DFT-PBEsol run on α-cristobalite SiO2(101) with 4.9 single silanols per nm², band of the O-H stretch of OH bonded to Hf (one mode per cell) at the reacting site after the step Hf-O-H* + AlMe3 → Hf-O-AlMe2* + CH4 (earlier: HfCl4 binds at O-H and loses Cl as HCl, then H2O replaces the grafted group's Cl with OH, releasing HCl (three times)), 1.6 nm² cell (remark: not checked against measurements; the product may have lower forms; rough, from few k-points) finished: infrared intensity (per cell, summed over both in-plane directions) = 110 km/mol